Calculated properties

Task: estimate the r2SCAN+U+rVV10 result for KNaWBr6 [P-31c, trigonal].
Answer: N_V (300 K) 1.2e+20 cm^-3, energy separation to the next valence band of the same spin 0.00 eV and magnitude of the VBM offset between spin channels 0.62 eV

Task: estimate the r2SCAN result for KRaEuWO6 [F-43m].
Answer: N_V (300 K) 1.4e+20 cm^-3, energy separation to the next valence band of the same spin 0.00 eV and magnitude of the VBM offset between spin channels 0.35 eV

Q: What does r2SCAN+U give for Li3Ni4O8 [C2/m, monoclinic]?
A: The N_V (300 K) is 6.2e+19 cm^-3, the energy separation to the next valence band of the same spin is 0.00 eV and the magnitude of the VBM offset between spin channels is 0.00 eV.

Q: What does r2SCAN+U give for K4Mg3MnF12 [Im-3m]?
A: The N_V (300 K) is 3.1e+21 cm^-3, the energy separation to the next valence band of the same spin is 0.00 eV and the magnitude of the VBM offset between spin channels is 2.81 eV.

Q: What does r2SCAN+U give for Fe3OF5 [Pm]?
A: The N_V (300 K) is 1.1e+21 cm^-3, the energy separation to the next valence band of the same spin is 0.25 eV and the magnitude of the VBM offset between spin channels is 0.01 eV.

Task: estimate the r2SCAN+U result for BaFeCr2O8 [C2/m, monoclinic].
Answer: N_V (300 K) 3.4e+20 cm^-3, energy separation to the next valence band of the same spin 2.08 eV and magnitude of the VBM offset between spin channels 1.40 eV

Q: What does r2SCAN give for LiEuP4O12 [C2/c]?
A: The N_V (300 K) is 9.7e+20 cm^-3, the energy separation to the next valence band of the same spin is 0.00 eV and the magnitude of the VBM offset between spin channels is 0.25 eV.

Task: estimate the r2SCAN+rVV10 result for USnSe3 [P2_1/m, monoclinic].
Answer: N_V (300 K) 1.3e+19 cm^-3, energy separation to the next valence band of the same spin 0.14 eV and magnitude of the VBM offset between spin channels 0.01 eV